Calculated properties

amorphous InGaZnO4 of low density (5.53 g/cm³), Zn atom (bonded to 4 O; 3.36 Å from the defect) at an O vacancy (charge +2; the missing O was bonded to 1 In and 2 Ga; nearest metals In at 2.1 Å, Ga at 2.6 Å, Ga at 2.6 Å, In at 3.3 Å and Zn at 3.4 Å) by LAK on r2SCAN geometries (remark: such values missed their lab check; a learned potential made the glass) → ⁶⁷Zn quadrupolar coupling constant C_Q 21.2 MHz
amorphous In-Ga-Zn oxide (In:Ga:Zn = 1:1:4), Zn atom (bonded to 4 O at 1.94 to 2.07 Å), defect-free, quenched sample 2 by r2SCAN with semicore states (remark: such values missed their lab check; a learned potential made the glass) → ⁶⁷Zn quadrupolar coupling constant C_Q -19.6 MHz
amorphous indium gallium zinc oxide with an atomic ratio of In:Ga:Zn = 1:3:6, Zn atom (bonded to 3 O; to 4 O without the defect; 1.60 Å from the defect) at an O vacancy (charge 0; the missing O was bonded to 4 Zn; nearest metals Zn at 1.6 Å, Zn at 1.7 Å, Zn at 1.8 Å, Zn at 1.9 Å and Zn at 2.7 Å) by HSE06 on r2SCAN geometries (remark: such values missed their lab check; a learned potential made the glass) → ⁶⁷Zn quadrupolar coupling constant C_Q 15.8 MHz